Calculated properties

r2SCAN predicts that Sc₃BeSi₅ (space group P6̄2m, hexagonal) has a heat of formation of -0.50 eV atom⁻¹.
r2SCAN+U gives cobalt(IV) fluoride (space group I4/mmm, tetragonal) a heat of formation of -1.66 eV atom⁻¹.
r2SCAN predicts that La₅Co₁₉ (space group R3̄m, rhombohedral) has a calculated density of 8.24 g/cc, an energy relative to competing phases of 88 meV/atom, an atomisation energy per atom of 4.50 eV atom⁻¹ and a D(EF) of 1.00 per eV per atom.
r2SCAN predicts that MnAlSiN₃ (space group Cc, monoclinic) has a magnetic moment of 0.00 μB per atom.
r2SCAN+rVV10 predicts that Cs₂BaCl₄ (space group Pnma, orthorhombic) has an atomic volume of 37.9 Å³/atom.
r2SCAN predicts that Y2Se3 (space group Pnma) (no spin) has a calculated density of 5.58 g/cc and an atomisation energy per atom of 5.33 eV atom⁻¹. In experiments on Y2Se3 (Fddd), the density is 5.13 g/cm³.
r2SCAN predicts that CuNbS₂ (space group P6̄m2, hexagonal) has a magnetic moment of 0.00 μB per atom.
r2SCAN+rVV10 gives Ga₃IrSe₃ (space group Cm, monoclinic) an atomic volume of 20.3 Å³/atom.
PBE predicts that Ta₄W₆Al₅ (space group Cmmm, orthorhombic) has an atomic volume of 16.1 Å³/atom.
r2SCAN+rVV10 predicts that Rb2LiCoBr6 (space group P-3m1) has a magnetic moment of 0.00 μB per atom.
r2SCAN predicts that Al₂ReO₃(CN)₃ (space group R3, rhombohedral) has a magnetic moment of 0.00 μB per atom.
r2SCAN+rVV10 predicts that BaAgCuO₄ (space group Amm2, orthorhombic) has a shear modulus G of 27 GPa and a Young's modulus (Y) of 71 GPa.
r2SCAN gives Fe₄N₃ (space group R3̄m, rhombohedral) an atomic volume of 10.8 Å³/atom.
r2SCAN gives YSn₃ (space group Amm2, orthorhombic) a magnetic moment of 0.00 μB per atom.
GW (G0W0@HSE06) predicts that dicesium sulfide (space group P6₃/mmc, hexagonal) has a calculated Eg of 4.36 eV.
r2SCAN+U gives Be₃Co₂O₅ (space group Cc, monoclinic) a maximum on-site magnetic moment of 2.44 μ_B, a saturation magnetization of 0.00 T and an energy advantage of parallel spin alignment over the best alternative arrangement of -22.6 meV per magnetic atom.
r2SCAN+U predicts that KCrF₄ (space group P4/mbm, tetragonal) has a calculated density of 3.23 g/cc and an energy relative to competing phases of 19 meV/atom.
r2SCAN gives EuGaBS₄ (space group P2, monoclinic) an atomic volume of 20.6 Å³/atom.
r2SCAN+rVV10 gives Mg₈O₇(OH)₂ (space group P1̄, triclinic) a heat of formation of -2.69 eV atom⁻¹.
HSE06 gives GeSi₃As (space group P3̄m1, trigonal) a calculated minimum direct energy gap of 0.92 eV.
r2SCAN+rVV10 predicts that AlReCl₈ (space group Cmcm, orthorhombic) has a heat of formation of -1.23 eV atom⁻¹.
r2SCAN gives orthoferrite samarium ferrite a calculated density of 7.26 g/cc and an energy relative to competing phases of -15 meV/atom. Experimentally, it has a density of 7.26 g/cm³ (orthorhombic).
PBE predicts that lithium strontium germanate (space group I4̄2m, tetragonal) has a heat of formation of -2.23 eV atom⁻¹.
HSE06+D3 predicts that Ag₂TiSe₃ (space group Cmm2, orthorhombic) has a calculated density of 6.82 g/cc and an energy relative to competing phases of 177 meV/atom.